Simulation summary

tetragonal tungsten disilicide [No. 139], under biaxial strain of +1% in the (001) plane by PBE → density of states N(E) averaged over approximately EF ± 0.2 eV 0.089 states/eV per atom, E(ε) − E(0) 3.929 meV atom⁻¹, average in-plane stress (σxx + σyy)/2 (tensile > 0) 4.826 GPa
titanium hafnium molybdenum silicide Ti2HfMoSi4 [No. 25] by LAK → density of states N(E) averaged over approximately EF ± 0.2 eV 0.526 states/eV per atom
Ni-Cu-Al compound NiCuAl [No. 8] by PBE → density of states N(E) averaged over approximately EF ± 0.2 eV 0.506 states/eV per atom
Pd-Zn-Al compound PdZnAl6 [No. 47], -3% [100] uniaxial strain by LDA → density of states N(E) averaged over approximately EF ± 0.2 eV 0.327 states/eV per atom
fluorite-type cobalt disilicide, +1% [111] uniaxial strain by PBE → density of states N(E) averaged over approximately EF ± 0.2 eV 0.354 states/eV per atom, average vF 7.248 10⁵ m/s, E(ε) − E(0) 0.734 meV atom⁻¹, tension-positive uniaxial stress 2.014 GPa
FeSrCO2 [No. 123] by r2SCAN → density of states N(E) averaged over approximately EF ± 0.2 eV 0.241 states/eV per atom, spin polarization near the Fermi level 13.40 %, maximum site-projected spin moment 2.743 μB
Mn6CuAlC2 [P4/mmm] by r2SCAN → density of states N(E) averaged over approximately EF ± 0.2 eV 0.428 states/eV per atom, spin polarization near the Fermi level -13.70 %, maximum site-projected spin moment 2.966 μB
Rb-Au compound RbAu5 [No. 191] by PBE → density of states N(E) averaged over approximately EF ± 0.2 eV 0.229 states/eV per atom
Hg3SSe2 [P-3m1] by LDA (remark: doubtful) → density of states N(E) averaged over approximately EF ± 0.2 eV 0.448 states/eV per atom
hafnium tungsten niobium silicide HfWNb2Si4 [No. 47], at 20 GPa by WC → density of states N(E) averaged over approximately EF ± 0.2 eV 0.473 states/eV per atom
Hf4CN2 [No. 119], -2.25% [110] uniaxial strain by PBE → density of states N(E) averaged over approximately EF ± 0.2 eV 0.548 states/eV per atom, E(ε) − E(0) 5.734 meV atom⁻¹, tension-positive uniaxial stress -6.013 GPa
Ru-Pt compound Ru3Pt [No. 187], under biaxial strain of -1.5% in the (0001) plane by PBEsol → density of states N(E) averaged over approximately EF ± 0.2 eV 1.027 states/eV per atom, E(ε) − E(0) 12.90 meV atom⁻¹, average in-plane stress (σxx + σyy)/2 (tensile > 0) -10.22 GPa